Within DFT-PBEsol, PdCuCoSn in No. 156 (remark: doubtful) is found to have a density of states within about 0.2 eV of the Fermi level of 0.666 states/eV per atom.

NaCl-type hafnium carbide (-0.5% biaxial strain parallel to (001)) was studied in DFT-PBEsol, where its lowest optical phonon at the zone centre (negative if imaginary) equals 443.2 cm⁻¹.

B3N2As in P63/mmc (on the lattice of B3N2P) was studied in DFT (LDA), where its calculated smallest direct gap equals 0.380 eV.

K2HgAs in No. 194 was studied in DFT-PBE, where its density of states within about 0.2 eV of the Fermi level equals 0.491 states/eV per atom.

Cs2HgTe2 in No. 55 was studied in PET-MAD-S 1.6+D3(BJ) (machine-learned potential), where its bulk modulus equals 12 GPa.

MnSe (manganese selenide) in No. 166 (+2% biaxial strain in (0001), no Poisson relaxation) was studied in PBEsol+U (remark: doubtful: it includes the strain energy of another functional's geometry), where its energy relative to the unstrained cell equals -0.547 meV/atom.

WMoPt2 in No. 25 was studied in DFT-PBEsol, where its volume equals 15.0 Å³ per atom.

Within r²SCAN+rVV10, Ge2SbInTe5 in P3m1 (P3m1 order with 40% unlike pairs) is found to have a density of states within about 0.4 eV of the Fermi level of 0.228 states/eV per atom and an energy relative to the P3m1 order with 20% unlike pairs of 2.500 meV/atom.

Within DFT (r2SCAN), CaAl2PbO6 in No. 123 (P = 1.5 GPa) is found to have a volume of 10.4 Å³ per atom.

Zn2Sc3AlO8 in No. 166 (+2% biaxial strain parallel to (0001)) was studied in DFT-PBEsol, where its energy relative to the unstrained cell equals 8.648 meV/atom and its mean in-plane stress, positive in tension equals 6.263 GPa.

Ga3AlN2P2 in Cm was studied in SCAN, where its density of states within about 0.2 eV of the Fermi level equals 0.065 states/eV per atom.

Within HSE06@PBE, MgGa2O4 in R3m is found to have a calculated band gap of 3.97 eV.